Calculated properties

[HSE06] an O vacancy near the interface of amorphous SiO2 on amorphous InGaZnO4 (model 2), 1.3 Å into the amorphous InGaZnO4 from interface 2, total charge +1, reaction: H in the O vacancy → the vacancy + H on a nearby anion (remark: one path at one site in one model; not checked against measurements): ETS − EIS = 0.98 eV
[LC-ωPBE] a Si dangling bond (backed by two Si and one O) near the interface of SiO2 on Si0.75Ge0.25(001) strained to Si, 0.7 Å into the Si0.75Ge0.25 from interface 2, total charge 0, reaction: Si• + H2 → Si-H + H (remark: one path at one site in one model; the released atom ends up bonded, not free; the same calculation in HSE06 missed its lab check): ETS − EIS = 0.76 eV, backward barrier = 0.72 eV, ΔE = E_final − E_initial = 0.04 eV
[r2SCAN] unsaturated bond on a Si atom bonded to three O atoms, close to the interface of SiO2 on Si(110), 4.3 Å into the amorphous SiO2 from interface 2, total charge 0, reaction: Si• + H2 → Si-H + H (remark: one path at one site in one model; the reactants have a lower arrangement; the same calculation in HSE06 missed its lab check): ETS − EIS = 0.22 eV
[HISS] Si dangling bond with two Si and one O back bonds near the interface of Si(001) with a HfO2/SiO2 stack, 0.6 Å into the Si from interface 1, the upper (001) face of Si against SiO2, total charge 0, reaction: Si-H → bare Si + H on a nearby anion (remark: one path at one site in one model; the same calculation in HSE06 missed its lab check): ETS − EIS = 3.52 eV
[RPBE] O vacancy near the interface of SiO2 on the ±c polar faces of 4H-SiC, 3.1 Å into the amorphous SiO2 from interface 1, the Si face, (0001), of 4H-SiC against SiO2, total charge 0, reaction: Si-Si + H2O → Si-OH + H-Si (remark: one path at one site in one model; a route with other bond changes is lower; more than one step, with one saddle converged; not checked against measurements): ETS − EIS = 3.15 eV, backward barrier = 3.75 eV
[r2SCAN+rVV10] a Si dangling bond (backed by two Ge and one O) near the interface of HfO2/SiO2 on Si0.75Ge0.25(001) strained to Si, 0.4 Å into the Si0.75Ge0.25 from interface 4, the lower (001) face of Si0.75Ge0.25 against SiO2, total charge 0, reaction: among the atoms of Si-Cl + H2O, a step that breaks Si-Cl and forms Si-O, Hf-Cl and Cl-H (remark: one path at one site in one model; a more direct path may be much lower; the reactants have a lower arrangement; not checked against measurements): ETS − EIS = 0.31 eV
[HISS] regular Si-O bond near the interface of SiO2 on the polar faces of Al0.25Ga0.75N, 1.6 Å into the amorphous SiO2 from interface 1, the metal face, (0001), of Al0.25Ga0.75N against SiO2, total charge 0, reaction: Si-O + H2 → Si-H + H-O (remark: one path at one site in one model; may include a change elsewhere in the stack; not checked against measurements): ETS − EIS = 1.24 eV, backward barrier = 1.63 eV, ΔE = E_final − E_initial = -0.39 eV
[HSE06] an N vacancy near the interface of Si3N4 on the polar faces of GaN, 3.4 Å into the amorphous Si3N4 from interface 1, the Ga face, (0001), of GaN against Si3N4, total charge +2, reaction: H in the N vacancy → the vacancy + H on a nearby anion (remark: one path at one site in one model; the reactants have a lower arrangement; not checked against measurements): ETS − EIS = 1.53 eV, ΔE = E_final − E_initial = -0.38 eV
[r2SCAN] an As dangling bond (backed by three Ga) near the interface of HfO2 on GaAs(110), 1.2 Å into the GaAs from interface 2, the lower (110) face of GaAs against HfO2, total charge +1, reaction: As-H + H in a bond of the channel → bare As + H2 (remark: one path at one site in one model; the bonds that change differ from those named; the H2 is bound to the site; a lower spin state wasn't relaxed; not checked against measurements): ETS − EIS = 1.67 eV
[r2SCAN+rVV10] regular Hf-O bonding site near the all-amorphous interface of HfO2 on SiO2, 2.1 Å into the amorphous HfO2 from interface 1, total charge 0, reaction: among the atoms of Hf-O + H2O, a step that breaks Hf-O, Hf-O, Hf-O and O-H and forms Hf-O, Hf-O, Hf-O, Hf-O, Hf-O and O-H (remark: one path at one site in one model; a more direct path may be much lower; not checked against measurements): ETS − EIS = 2.28 eV, backward barrier = 0.85 eV
[HSE06] an O vacancy near the interface of amorphous Al2O3 on amorphous InGa3Zn2O8, 1.9 Å into the amorphous Al2O3 from interface 2, total charge +1, reaction: H in the O vacancy → the vacancy + H on a nearby anion (remark: one path at one site in one model; more than one step, with one saddle converged; not checked against measurements): ETS − EIS = 2.64 eV, backward barrier = 0.83 eV
[HSE06] Al2O3/Si(001) interface with a nearby oxygen vacancy, 0.2 Å into the amorphous Al2O3 from interface 1, the upper (001) face of Si against Al2O3, total charge 0, reaction: among the atoms of the O vacancy + H2, a step that breaks Si-Si, Al-O, O-Al, O-Al and H-H and forms Si-H, Si-H, Si-H and Al-H (remark: one path at one site in one model; a more direct path may be much lower; not checked against measurements): ETS − EIS = 1.79 eV, backward barrier = 1.19 eV
[RPBE] •Si≡(Ge,O,Si) dangling bond near the interface of the HfO2/SiO2/Si0.5Ge0.5(001) stack with the Si0.5Ge0.5 strained to Si, 0.4 Å into the Si0.5Ge0.5 from interface 4, the lower (001) face of Si0.5Ge0.5 against SiO2, total charge 0, reaction: Si• + H2 → Si-H + H (remark: one path at one site in one model; the released atom ends up bonded, not free; the same calculation in HSE06 missed its lab check): ETS − EIS = 1.04 eV
[HSE06] dangling bond on a Ga atom back-bonded to two As and one O, near the interface between Al2O3 and In0.5Ga0.5As(001) terminated by cations, 0.5 Å into the In0.5Ga0.5As from interface 2, the lower cation-terminated (001) face of In0.5Ga0.5As against Al2O3, total charge 0, reaction: Ga-H + HF → Ga-F + H2 (remark: one path at one site in one model; not checked against measurements): ETS − EIS = 0.17 eV, backward barrier = 0.80 eV, ΔE = E_final − E_initial = -0.62 eV
[HSE06] an O vacancy near the interface of GeO2 on Ge(001), 5.1 Å into the amorphous GeO2 from interface 2, total charge 0, reaction: Ge-Ge + H2 → Ge-H + H-Ge (remark: one path at one site in one model; may include a change elsewhere in the stack; not checked against measurements): ETS − EIS = 1.55 eV, backward barrier = 2.57 eV, ΔE = E_final − E_initial = -1.02 eV
[HISS] N DB with two Si back bonds near the Si3N4/(001) Si interface, 1.6 Å into the amorphous Si3N4 from interface 1, total charge 0, reaction: N-H → bare N + H on a nearby anion (remark: one path at one site in one model; not checked against measurements): ETS − EIS = 1.67 eV, backward barrier = 0.43 eV, ΔE = E_final − E_initial = 1.24 eV